zinc monoxide, Zn-site Ti (TiZn), charge +2 by r2SCAN → Bader charge of O (mean over 4 atoms 1.8 Å from the defect's centre) -1.23 e, Bader charge of O (one atom 3.2 Å from the defect's centre) -1.28 e, Bader charge of Zn (mean over 11 atoms 3.3 Å from the defect's centre) 1.28 e
clean (110)-oriented GaAs surface, O atom (bonded to Mo, and to Ga of the surface; one of 2 alike) of intact adsorbed MoO2Cl2, coverage 0.74 per nm² by r²SCAN on r²SCAN+rVV10 geometries (remark: less sure, as electrons probably drifted into a level that the hole pulls down) → Bader charge of O (with the core hole, counting its charge) -0.66 e, adsorbate's gain of Bader electrons with the core hole (which overstates the charge transfer) 0.54
amorphous HfO2 sandwiched between TiN(001) electrodes with 5.2 additional O atoms/nm², added O atom (bonded to 5 Ti at 2.08 to 2.20 Å; 2.3 Å into the electrode from the electrode's outer plane) at interstitial O (2.3 Å into the electrode from the electrode's outer plane) in a stack by r2SCAN (remark: one small model of the interface; the stack has a lower, rebuilt form; includes a wider rearrangement of the stack) → Bader charge of O (ground state) -1.41 e
ZrO2(-111) (monoclinic, hydroxylated, bridging OH at 4.5 nm⁻²), surface O atom (bonded to H and Zr, and to Cl of the adsorbate; 0.8 Å above the adsorbate-free surface's top heavy atom) beside reacted ClF3 (split into ClF (on O) and 2 × F (on Zr)), coverage 0.75 per nm² by r²SCAN on r²SCAN+rVV10 geometries (remark: other products may be lower) → Bader charge of O (ground state) -0.96 e
non-crystalline SiO2 carrying 4.1 OH per nm² of surface, surface O atom (bonded to Si, and to Ta of the adsorbate; 0.4 Å below the adsorbate-free surface's top heavy atom; one of 3 alike) beside the adsorbed product of the step O-H* + (O)2TaCl3* → (O)3TaCl2* + HCl (earlier: TaCl5 binds at O-H and loses Cl as HCl, then the grafted group loses Cl as HCl to another O-H), coverage 0.69 per nm² by r²SCAN on r²SCAN+rVV10 geometries (remark: one small patch, and a learned potential made the glass; the surface is metastable, as it has a lower form; the product may have lower forms) → Bader charge of O (ground state) -1.38 e, Bader charge of O (with the core hole, counting its charge) -0.81 e, range of the initial-state O 1s shifts over the like atoms (highest less lowest) 0.40 eV
InGaZnO4 (space group P2/m), Al on Ga's site next to a vacancy of Ga, Ga and Zn ordered in rows, charge -3 by r2SCAN → Bader charge of O (one atom 3.1 Å from the defect's centre) -1.29 e, Bader charge of O (one atom 3.4 Å from the defect's centre) -1.44 e, Bader charge of Ga (one atom 3.4 Å from the defect's centre) 1.92 e, Bader charge of Ga (one atom 3.5 Å from the defect's centre) 1.91 e, Bader charge of O (one atom 3.7 Å from the defect's centre) -1.27 e, Bader charge of Zn (one atom 4.2 Å from the defect's centre) 1.34 e
m-hafnium(IV) oxide, Au at an interstitial site (Au_i), charge +1 by r2SCAN → Bader charge of O (one atom 2.1 Å from the defect's centre) -1.15 e, Bader charge of O (mean over 2 atoms 2.2 Å from the defect's centre) -1.25 e, Bader charge of O (one atom 2.6 Å from the defect's centre, the lower in value of 2 sorts there) -1.35 e, Bader charge of O (mean over 2 atoms 2.6 Å from the defect's centre, the higher in value of 2 sorts there) -1.29 e, Bader charge of Hf (mean over 2 atoms 2.7 Å from the defect's centre) 2.59 e, Bader charge of Hf (mean over 2 atoms 2.8 Å from the defect's centre) 2.62 e
aluminium nitride, C–O complex (CN–ON), charge 0, atom: O with 4 Al at 1.93 to 2.03 Å, part of the defect by r2SCAN → Bader charge of O (ground state) -1.74 e